Calculated properties

GeS, sheet, biaxial strain ε<sub>∥</sub> = +0.5% by PBE (remark: doubtful: it relaxed to a cell whose proportions differ from the given one's by over 8%) -> strain energy per atom 0.262 meV/atom, average in-plane stress (tensile positive) 0.214 N/m
TiMoTe4 in P-3m1, -3% biaxial strain in the (0001) plane, other dimensions held by rev-vdW-DF2 (remark: doubtful) -> strain energy per atom 18.93 meV/atom
Pd<sub>3</sub>AuSn<sub>2</sub> in P-3m1, -2% [1-100] uniaxial strain by PET-OMat-S (machine-learned potential) -> strain energy per atom 1.623 meV/atom, uniaxial stress (tension positive) -1.474 GPa
TaNbN in P4/nmm, +0.8% [110] uniaxial strain by SevenNet-0 (machine-learned potential) -> strain energy per atom 0.483 meV/atom, uniaxial stress (tension positive) 1.496 GPa
Ca<sub>2</sub>H<sub>2</sub>ClBr in P4mm, -1% (001) biaxial strain by PBE+D3(BJ) -> strain energy per atom 0.766 meV/atom, mean in-plane stress (negative in compression) -0.678 GPa
KBe<sub>2</sub>BO<sub>3</sub>F<sub>2</sub> in R-3c, -1.2% [0001] uniaxial strain by PBEsol -> strain energy per atom 0.260 meV/atom, uniaxial stress (tension positive) -0.299 GPa
SnSi2O6 in C2, -1.6% biaxial strain in the (001) plane by rigid-ion Morse (force field) -> strain energy per atom 1.445 meV/atom, mean in-plane stress (negative in compression) -0.982 GPa
Be<sub>5</sub>ZnO<sub>6</sub> in Cm, +1% (001) biaxial strain by SevenNet-0+D3(BJ) (machine-learned potential) -> strain energy per atom 1.992 meV/atom, mean in-plane stress (negative in compression) 4.111 GPa
CuNbO<sub>3</sub> in R-3c, +1% (0001) biaxial strain by PBE -> strain energy per atom 1.909 meV/atom
PtSSe, sheet, -0.8% biaxial strain in its plane by PBEsol -> strain energy per atom 1.793 meV/atom, average in-plane stress (tensile positive) -0.824 N/m
Li<sub>2</sub>TaNbO<sub>6</sub> in R-3, +3.38% shear, axes [11-20] and [1-100] by MACE-MPA-0 (machine-learned potential) -> strain energy per atom 4.130 meV/atom, shear stress 3.554 GPa
Si<sub>2</sub>CGe in P-4m2, +1% (001) biaxial strain by PET-OMat-S (machine-learned potential) -> strain energy per atom 1.164 meV/atom, mean in-plane stress (negative in compression) 1.152 GPa